Computed values

According to r2SCAN, tetragonal Fe4IrRhSi2 [P-4m2] has a density of states within about 0.2 eV of the Fermi level of 0.382 states/eV per atom, a spin polarisation near the Fermi level of 13.97 %, a largest spin moment on one atom of 3.034 μB and an orbital moment of the most magnetic element of 0.041 μB.
According to PBEsol, hexagonal Bi2Mn6Ni [P-62m] (remark: doubtful) has a net moment of 0.02 μB/atom.
According to LDA (VWN), Mg4In3Cd [P4/mmm] has a density of states within about 0.2 eV of the Fermi level of 0.365 states/eV per atom.
According to N12, orthorhombic CaHg3STe3 [Amm2] (remark: without LO-TO splitting) has a top optical phonon of 219 cm-1.
At the LDA level, rhombohedral BiInS3 [R3m] shows a mean electron mass of 0.25 m_e.
At the PBEsol level, cubic Al4Co3Ru [Im-3m] shows a density of states within about 0.2 eV of the Fermi level of 0.282 states/eV per atom.
According to HSE06, monoclinic AgAsLi2S3Se [Cm] has a volume of 21.7 Å³/atom.
According to PBEsol, Lu3ScSb4 [Pm-3m] (-1.5% uniaxial strain along [111]) (remark: doubtful) has an extinction coefficient at 589 nm of 2.202.
According to PET-OMAD-S (machine-learned potential), cubic BiCl6Cs2Li [Fm-3m] has a bulk modulus of 22 GPa.
At the HSE06 level, Ti2BiSb3 [Fmm2] (+1% biaxial strain in the (001) plane) shows a density of states within about 0.2 eV of the Fermi level of 0.185 states/eV per atom.
At the PBEsol level, rhombohedral AgCo [R-3m] (+0.8% biaxial strain in the (0001) plane) shows an orbital moment of the most magnetic element of 0.099 μB, an energy relative to the unstrained cell of 1.773 meV/atom and a mean in-plane stress, positive in tension of 2.588 GPa.
According to LDA, CeCoSi [P4/nmm] has a net moment of 0.32 μB/atom.
According to PBEsol, tetragonal ordered Mg3Sn0.5Si0.5O [P4/mmm] has an elastic constant C33 of 144.7 GPa, an elastic constant C44 of 57.96 GPa, a Poisson's ratio (Hill average) of 0.226, a longitudinal speed of sound in a polycrystal of 6.601 km/s, a transverse speed of sound in a polycrystal of 3.926 km/s and an elastic Debye temperature of 518.8 K.
According to PBEsol+DMFT, rhombohedral BiCrSe2 [R-3m] (on the lattice of CrBiS2) has a calculated band gap of 0.00 eV.
At the PET-OMat-S (machine-learned potential) level, orthorhombic Be4SeTe4Zn [Imm2] shows a shear modulus (Hill average) of 36.00 GPa, a Young's modulus (Hill average) of 88.82 GPa, a Poisson's ratio (Hill average) of 0.234, a longitudinal speed of sound in a polycrystal of 4.545 km/s, a transverse speed of sound in a polycrystal of 2.679 km/s and an elastic Debye temperature of 311.4 K.
At the HSE06 level, MnTiF6 [P-1] (-2% biaxial strain in the (010) plane) shows a largest spin moment on one atom of 4.415 μB.
According to PBEsol, trigonal As2Pb2Sr [P-3m1] has an elastic constant C44 of 17.73 GPa and a Poisson's ratio (Hill average) of 0.406.
At the PBEsol level, orthorhombic Gd4PSnTe2 [Imma] (C2/m order with 62% unlike pairs) shows an energy of formation of -1.29 eV/atom.
According to MACE-MPA-0 (machine-learned potential), Fe2Pt3Mn2 [C2/m] (remark: not the ground state) has a shear modulus (Hill average) of 69.82 GPa, a Young's modulus (Hill average) of 183.8 GPa, a Poisson's ratio (Hill average) of 0.316, a longitudinal speed of sound in a polycrystal of 4.388 km/s, a transverse speed of sound in a polycrystal of 2.277 km/s and an elastic Debye temperature of 313.2 K.
At the r2SCAN level, cubic Ag3HfNaTe4 [P-43m] (+2.4% uniaxial strain along [001]) shows a calculated smallest direct gap of 2.410 eV.
At the LDA level, 2H-BaNiO3 (remark: doubtful) shows a hole mass (harmonic mean over directions) of 2.180 m_e.
According to r2SCAN+D3(BJ), orthorhombic C2H6IBi [Pbca] has a volume of 15.0 Å³/atom.
At the PBEsol+D3(BJ) level, tetragonal Cs2IN3 [P4/mbm] shows a hole mass (harmonic mean over directions) of 1.079 m_e.
According to PBEsol, ScFe4Ga [F-43m] (spins parallel) has a density of states within about 0.2 eV of the Fermi level of 0.679 states/eV per atom, a spin polarisation near the Fermi level of -13.38 % and a largest spin moment on one atom of 1.650 μB.